DFT results

r2SCAN+rVV10 gives a Sn-for-Mg substitution in tetragonal MgZnSe2 (space group P-4m2, No. 115) (an ordered alloy) a tin Bader net charge at a total defect charge of +2 of 1.32 e, a tin Bader net charge at a total defect charge of +1 of 1.07 e and a tin Bader net charge at a total defect charge of 0 of 0.89 e.